According to MACE-MPA-0 (machine-learned potential), Cd substituting for Lu in Lu2Sn2O7 (Fd-3m) (1 in 8) has a substitution energy of 7.16 eV.
According to r2SCAN+rVV10, a tellurium atom occupying a sulfur lattice site (Te_S) (site 1 of 3) in trigonal ordered Cd₀.₆₂₅Zn₀.₃₇₅S₀.₃₇₅Se₀.₆₂₅ (#156) (on 1 of 9 sublattice sites) has a computed widest gap near the Fermi level of 1.073 eV and a computed gap between filled and empty levels of 1.073 eV.
At the HSE06 level, a platinum atom occupying a cobalt lattice site (Pt_Co) (10-fold site) in monoclinic ordered CoNiGe₀.₅Si₁.₅ (#6) (on 1 of 8 sublattice sites) shows a density of states within about 0.4 eV of the Fermi level of 0.177 states/eV per atom.
At the PBEsol level, a neutral missing palladium atom (v_Pd) (site 5 of 5) in tetragonal AgPd₁₄Sc (#123) (32-atom simulation cell) shows a density of states within about 0.4 eV of the Fermi level of 1.212 states/eV per atom.
At the r²SCAN level, a neutral missing carbon atom (v_C) in rhombohedral Sc₈C₃NS₃ (#166) (30-atom simulation cell) shows a mean outward shift of the defect site's first shell of neighbours of 0.089 Å and a largest shift of a host atom of 0.094 Å.
At the LDA level, orthorhombic Y₃O₄Br (#63) shows a computed widest gap near the Fermi level of 4.154 eV and a computed gap between filled and empty levels of 4.154 eV.
According to r²SCAN, a tetragonal CuPt₄Nb₅(110) slab (#123) (thickness t = 5.9 Å) has a work function of 4.33 eV.
According to HSE06, an orthorhombic Pt₃Si(001) slab (thickness t = 11.0 Å) (remark: doubtful: it includes the strain energy of another functional's geometry) has a surface energy of 1.84 J/m².
According to PBEsol+DMFT, Ga substituting for Al in Y2Co3AlGe4 (P-4m2) (1 in 4) has a largest lasting moment of a d shell in the paramagnet of 0.486 μB and a largest instantaneous moment of a d shell of 1.484 μB.
At the r2SCAN+rVV10 level, a neutral missing tungsten atom (v_W) (site 2 of 3) in trigonal SnW₃S₇Se (#156) (36-atom host supercell, chemical potentials taken from the elemental phases) shows a formation energy of 5.36 eV.
According to r²SCAN, neutral antisite magnesium on the calcium sublattice (Mg_Ca) in orthorhombic RhMg₄Ca (#51) (24-atom simulation cell) has a density of states within about 0.4 eV of the Fermi level of 0.483 states/eV per atom.
According to r²SCAN, rhombohedral barium bismuth oxide (#148) has a computed band gap of 0.37 eV.
According to PBEsol, K5PdO2I (P4/mmm) has a computed widest gap near the Fermi level of 0.536 eV and a computed gap between filled and empty levels of 0.536 eV.
According to PBEsol, a neutral missing mercury atom (v_Hg) in tetragonal HgSn₂S₃ (#139) (30-atom host supercell, chemical potentials taken from the elemental phases) has a formation energy of -0.04 eV.
According to HSE06, triclinic Al₄B₂N₂AsP₃ (#1) has a volume of 14.1 Å³ per atom.
At the PBEsol level, a cubic GaCoFeCr(110) slab (#216) (thickness t = 8.0 Å) (remark: doubtful) shows a mean distance to the nearest neighbour of 2.344 Å, a distance between the film's outermost nuclei of 6.486 Å and a shortest distance between two atoms of 2.248 Å.
At the HSE06 level, a neutral Cs vacancy in CsMg4As3 (P4/mmm) (32-atom cell) shows a computed widest gap near the Fermi level of 1.823 eV and a computed gap between filled and empty levels of 0.000 eV.
At the r²SCAN level, a bromine atom occupying a fluorine lattice site (Br_F) in rhombohedral GaTlK₂F₆ (#148) (on 1 of 18 sublattice sites) shows a substitution energy of 2.26 eV.
According to r2SCAN+D3(BJ), hexagonal AlLa₆Sb₂ (#189) has a formation energy of -0.78 eV per atom.
At the PBEsol level, HfTa4Ir5 (P4/mmm) shows a formation energy of -0.62 eV per atom.
At the PBEsol level, neutral antisite rhodium on the platinum sublattice (Rh_Pt) in orthorhombic PtRh₂Mg₅ (#55) (32-atom host supercell, chemical potentials taken from the elemental phases) shows a formation energy of 0.76 eV.
At the r2SCAN+rVV10 level, a trigonal Zn₃Cu₂Ni(101̄0) slab (#164) (thickness t = 10.6 Å) (remark: doubtful) shows a density of states within about 0.2 eV of the Fermi level of 0.363 states/eV per atom.
At the r2SCAN+rVV10+SOC level, neutral antisite gallium on the zinc sublattice (Ga_Zn) in triclinic Ga₂ZnS₂Te₂ (#1) (35-atom host supercell, chemical potentials taken from the elemental phases) (remark: doubtful: it includes the strain energy of another functional's geometry) shows a formation energy of 1.42 eV.
At the rVV10 level, rhombohedral ordered ZnTe₀.₂₅Se₀.₇₅ (#166) shows a formation energy of -0.49 eV per atom.